MN12-SX gives SrMg2N2 (P-3m1) a calculated E<sub>g</sub> of 3.1 eV.
r²SCAN+rVV10+SOC predicts that TaVSn<sub>2</sub> (#107) (at 3 gigapascals) has a cell volume per atom of 20 Å^3/atom.
MACE-MPA-0 (machine-learned potential) gives Ni2In (Fd-3m) a speed of sound (longitudinal, polycrystalline) of 4.305 km s⁻¹, an aggregate shear-wave velocity V<sub>S</sub> of 2.030 km s⁻¹ and an elastic Debye temperature θ<sub>D</sub> of 281.6 K.
PBEsol0 predicts that ordered Zr<sub>0.5</sub>Ti<sub>0.5</sub>S<sub>2</sub> (#164) has a calculated E<sub>g</sub> of 1.6 eV.